DFT results

formula & space group & system & functional & isomer shift against Ir metal (Ir) [mm/s] \\
\hline
hafnium iridium boride HfIr₃B₄ & No. 176 & 193Ir Mössbauer parameters & DFT (r2SCAN) & 0.13 \\